Task: estimate the HSE06 result for H_i in the interfacial region of SiO2 on Si(111) (2.5 Å on the Si side of interface 2, coordinated by 2 Si at charge +1 and by 1 Si at charge -1) (remark: one site in one model; a metastable level; this method missed its lab check; includes rebonding).
Answer: optical (vertical) transition level ε_opt(-1→0) above the valence band edge of Si 0.36 eV, reorganization energy in the final charge state, q = -1 → 0 0.25 eV and ΔQ (0/-1) 5.8 amu^½ Å